Simulation summary

Calculations on an O atom (bonded to 1 In, 1 Ga and 1 Zn; 3.61 Å from the defect) at interstitial H (charge +1; as a hydroxyl; nearest metals Zn at 2.4 Å, Ga at 2.5 Å, In at 2.6 Å, In at 2.9 Å and Ga at 3.0 Å) in amorphous 3:2:1 indium-gallium-zinc oxide with DFT (r2SCAN) (remark: not checked against measurements; a learned potential made the glass; without the cell's charged background, about 0.2 eV higher per unit of positive charge; with the core hole its sign may differ) yield an initial-state O 1s binding-energy shift (relative to its element's mean in the defect-free film) of 0.22 eV and an initial-state O 1s binding-energy shift (relative to the same atom without the defect) of 0.20 eV.

With r2SCAN with spin–orbit coupling + Boltzmann transport with a constant mean free path, we obtain for hexagonal MgNi₆Ge₆ (space group P6/mmm) (r2SCAN lattice parameters and atomic positions) (remark: the same calculation in r2SCAN missed its lab check; so anisotropic that a polycrystal's value can lie far from the mean) an ordinary weak-field Hall coefficient at 295 K (negative if electron-like) (field along a) of -1.67 ×10⁻¹⁰ m³/C, an ordinary weak-field Hall coefficient at 295 K (negative if electron-like) (field along c) of -4.66 ×10⁻¹⁰ m³/C and an ordinary weak-field Hall coefficient at 295 K (negative if electron-like) (averaged over directions) of -2.67 ×10⁻¹⁰ m³/C.

With hybrid DFT (HSE06), we obtain for Hf_Al in AlN (remark: a lower state may be missing; a further charge may be stable; this method missed its lab check) a highest stable charge of 1 e.

With harmonic transition-state theory on r2SCAN+rVV10//rev-vdW-DF2, we obtain for the reaction AlH3Br* + WBr4* → WHBr4* + AlH2Br* on W(110) (remark: the same calculation in rev-vdW-DF2 missed its lab check on barriers; the path may rise further; only an estimate, as no saddle converged; a reactant or product has no intact minimum) a log10 of the forward rate constant in s⁻¹ (200 °C, per site at unit coverages) of 5.2, a log10 of the forward rate constant in s⁻¹ (300 °C, per site at unit coverages) of 6.4 and a log10 of the forward rate constant in s⁻¹ (400 °C, per site at unit coverages) of 7.3.

Calculations on the second transition state in the aqueous cleavage of the Si-Cl bond of SiCl2(OH)-Cl by OH⁻ (3 further explicit waters, etchant at 1 mol/L, associative path; at this point: Si-Cl breaks and 3 H transfers) with ωB97M-V/SMD//B3LYP-D4 yield a Si-Cl Wiberg bond order (bond to the leaving group) of 0.32, an intrinsic atomic orbital charge on the central Si of 1.46 e and an intrinsic atomic orbital charge on the leaving Cl of -0.77 e.

With r2SCAN+rVV10, we obtain for tBuNHNH2 adsorbed on α-cristobalite SiO2(101) with 4.9 single silanols per nm² (molecularly adsorbed at 0.61 per nm²) a shortest hydrogen bond (O-H···N, from the surface's H to the acceptor) of 1.71 Å.

With DFT (r2SCAN), we obtain for Auᵢ in polar orthorhombic ZrO₂ (remark: the guest may have taken a host atom's site; this charge state isn't settled) a Bader charge of the Au atom (defect charge -2) of -0.68 e.

With r2SCAN+rVV10, we obtain for the reaction [C2H3O2]* + Ru(chd)(CO)3 → [C2H3O2]Ru(chd)(CO)2* + CO (Ru(chd)(CO)3 = tricarbonyl(1,3-cyclohexadiene)ruthenium) at a full inhibitor layer of acetic acid (bound by AcOH + NH2* → C2H3O2* + NH3; 4.3 per nm²), less one molecule per cell, on a-Si₃N₄ with 4.3 NH₂/nm² and 4.3 NH/nm² (1.16 nm² supercell) (remark: not checked against measurements; its edge-sharing tetrahedra may be unusually reactive; one patch of a glass that a learned potential made; the separated products may be too high; the slab has a lower form) a reaction energy (from the separated reactants to the separated products) of 0.90 eV.

With B3LYP-D4/C-PCM, we obtain for the first transition state in the aqueous cleavage of the Si-O bond of Si-OH at a corner of the cube Si8O12, whose other corners bear H (a cluster model of SiO2) by HF (3 further explicit waters, etchant at 1 mol/L, associative path; at this point: Si-F forms and H transfer) a Si-O distance (bond to the leaving group) of 1.684 Å, a magnitude of the imaginary frequency of 130 cm-1, a Si-F distance (forming bond) of 2.239 Å and an angle between the forming bond and the bond to the leaving group of 178 degrees.

Calculations on O at an interstitial site in amorphous In-Ga-Zn oxide (In:Ga:Zn = 1:4:1 at. ratio) (site that at defect charge 0 hosts a peroxo group, with two O–Ga bonds of 1.95 and 2.09 Å from one O and two of 1.92 and 1.96 Å from the other) with hybrid DFT (HSE06) (remark: a learned potential made the glass; not checked against measurements, and a related check on crystals missed; a single hole may be bound too weakly; one site in one model) yield an effective correlation energy U of -0.33 eV.

With optB88-vdW on rev-vdW-DF2 geometries, we obtain for an ordered monolayer of the phosphonic acid C12H27O3P (R-PO(OH)2 → RPO3H* + ½ H2, R = dodecyl) on adsorbate-free Cu(100) surface (remark: this kind of calculation missed its lab check; at one density or more, a proton has passed between the heads, so the equation gives their average form) a packing density with the lowest energy per molecule (out of 3.94, 4.51 and 5.26) of 4.51 molecules/nm².

Calculations on random vacancies on the Ir sublattice of orthorhombic IrSi (space group Pnma) (c = 3.0/100 per lattice site, or 6% relative to Ir sites only, static ions, directional average) with PBEsol + Kubo-Greenwood (remark: not checked against measurements; part may come from the host's own distortion) yield a residual resistivity of 126 μΩ cm and a residual resistivity per defect concentration of 42 μΩ cm per % of sites.

With r2SCAN+rVV10, we obtain for the reaction Si-O + H2O → Si-OH + H-O of one molecule with one Si-O bond in organosilicate glass (SiCOH) with CH3/Si = 2/3 (Si₂₇C₁₈O₄₅H₅₄ model) (at one 1.64 Å bond picked for a low product, with the attacked Si bonded to 3 O and 1 C, and the leaving O to 2 Si at an angle of 140° to the bond, at the transition state) (remark: the glass is a bond-switching model) a Bader charge of the attacked Si of 3.15 e, a Bader charge of the leaving O of -1.56 e, a Bader charge of the molecule's O of -1.36 e and a Bader charge of the transferred H of 0.66 e.

With HSE06 + Boltzmann transport with a constant mean free path, we obtain for LiNi2P2 (space group I4/mmm) (r2SCAN structure) (remark: the same calculation in r2SCAN missed its lab check; a component's sign depends on the scattering that is assumed) an ordinary weak-field Hall coefficient at 295 K (negative if electron-like) (field along a) of -1.89 ×10⁻¹⁰ m³/C, an ordinary weak-field Hall coefficient at 295 K (negative if electron-like) (field along c) of 0.587 ×10⁻¹⁰ m³/C and an ordinary weak-field Hall coefficient at 295 K (negative if electron-like) (averaged over directions) of -1.06 ×10⁻¹⁰ m³/C.

Calculations on an ordered monolayer of the carboxylic acid C5H10O2 (R-COOH → RCOO* + H*, R = butyl, H* on a surface anion) on bare Cu₂O(111) surface with BEEF-vdW on rev-vdW-DF2 geometries (remark: this kind of calculation missed its lab check; a non-stoichiometric surface may be more stable; at one density or more, not every molecule is bonded to the surface; at one density or more, protons moved, so the layer isn't quite the equation's product; at one density or more, includes a rearrangement of the surface) yield a packing density with the lowest energy per molecule (out of 3.23 and 4.84) of 3.23 molecules/nm².

Calculations on gaseous LaCl⁺ (doublet, cation of: lanthanum monochloride) with ωB97X-D3(BJ) yield a zero-point energy of 0.024 eV and a harmonic wavenumber of 392 cm-1.